Computed values

compound & case & functional & remark & result \\
\hline
amorphous Al$_{2}$O$_{3}$ with 7.2×10¹⁴ OH/cm² & reaction O-[C3H9Si]* + Ru(EtCp)2 → O-Ru(EtCp)* + [C3H9Si]EtCp (Ru(EtCp)2 = bis(ethylcyclopentadienyl)ruthenium) at a full inhibitor layer of (dimethylamino)trimethylsilane (bound by SiMe3(NMe2) + H* → SiC3H9* + C2H7N; 2.7 per nm²), 1.11 nm² cell & r²SCAN+rVV10 & not checked against measurements; a higher saddle may lie on the way; from a constrained structure, not a true saddle; one patch of a glass that a learned potential made; the slab has a lower form & apparent barrier (transition state vs. separated reactants) 3.47 eV; activation energy E$_{a}$ referenced to the adsorbed state 4.23 eV \\
a-Si$_{3}$N$_{4}$ with an areal density of 4.3 per nm² for NH$_{2}$ and 4.3 per nm² for NH & reaction N-[C2H6ClSi]* + Hf(NMe2)4 → N-Hf(NMe2)3* + [C2H6ClSi]NMe2 (Hf(NMe2)4 = tetrakis(dimethylamido)hafnium) at a full inhibitor layer of dichlorodimethylsilane (bound by SiMe2Cl2 + H* → SiC2H6Cl* + HCl; 2.6 per nm²), less one molecule per cell,, 1.16 nm² cell & ωB97M-V//r²SCAN+rVV10 & not checked against measurements; a higher saddle may lie on the way; an unconfirmed saddle; its edge-sharing tetrahedra may be unusually reactive; one patch of a glass that a learned potential made; the slab has a lower form & apparent barrier (transition state vs. separated reactants) 1.82 eV; activation energy E$_{a}$ referenced to the adsorbed state 2.84 eV \\
clean ruthenium (0001) surface & reaction Ru(C6H6)(chd) → C12H13Ru* + H* (by C-H scission; Ru(C6H6)(chd) = (benzene)(1,3-cyclohexadiene)ruthenium) at a full inhibitor layer of acetylacetone (enol) (bound by Hacac → C5H7O2* + ½ H2; 2.5 per nm²), 1.57 nm² cell & r²SCAN+rVV10 & not checked against measurements; an unconfirmed saddle; the inhibitors move aside, over an unknown barrier & apparent barrier (transition state vs. separated reactants) 0.40 eV; activation energy E$_{a}$ referenced to the adsorbed state 1.28 eV; change in transition-state energy due to the inhibitor (inhibited − uninhibited, most favorable site on each) 3.52 eV \\
amorphous SiO2 with 4.1 OH per nm² & reaction O-[C3H9Si]* + WCl5 → O-WCl4* + [C3H9Si]Cl at a full inhibitor layer of (dimethylamino)trimethylsilane (bound by SiMe3(NMe2) + H* → SiC3H9* + C2H7N; 2.8 per nm²), less one molecule per cell,, 1.45 nm² cell & HSE06-D3(BJ)//r²SCAN+rVV10 & not checked against measurements; an unconfirmed saddle; one patch of a glass that a learned potential made; the slab has a lower form & apparent barrier (transition state vs. separated reactants) 0.82 eV; activation energy E$_{a}$ referenced to the adsorbed state 1.81 eV \\
bare W(110) & reaction Mo(PhEt)2 → C16H19Mo* + H* (by C-H scission; Mo(PhEt)2 = bis(ethylbenzene)molybdenum) at a full inhibitor layer of butylphosphonic acid (bound by BuPO3H2 → PC4H10O3* + ½ H2; 5.4 per nm²), 1.48 nm² cell & optB88-vdW//r²SCAN+rVV10 & not checked against measurements; from a constrained structure, not a true saddle & apparent barrier (transition state vs. separated reactants) 6.59 eV; activation energy E$_{a}$ referenced to the adsorbed state 7.48 eV; change in transition-state energy due to the inhibitor (inhibited − uninhibited, most favorable site on each) 9.48 eV \\
hydroxylated m-HfO$_{2}$($\bar{1}$11) with 2.3 terminal and 2.3 bridging OH groups per nm² & reaction O-H* + HfI4 → O-HfI3* + HI (first ligand exchange), 1.31 nm² cell & r²SCAN+rVV10 & this method missed its lab check on barriers; a higher saddle may lie on the way; a lower path may exist & apparent activation energy (TS relative to the separated reactants) -1.73 eV; activation energy of the reverse reaction starting from the adsorbed products 0.55 eV \\